| Formula | Space group | Functional | Formation enthalpy [eV/atom] | measured |
|---|---|---|---|---|
| BaN$_{6}$ | #11 | HSE06 | -0.1 | formation enthalpy -22 kJ/mol, or -0.0326 eV/atom |
| YbBr$_{2}$ | #58 | r2SCAN+rVV10 | -2.2 | - |
| TlPd$_{3}$H | #221 | r2SCAN | -0.3 | - |
| AuCuH$_{2}$Se$_{2}$ | #13 | r2SCAN+D4 | 0.0 | - |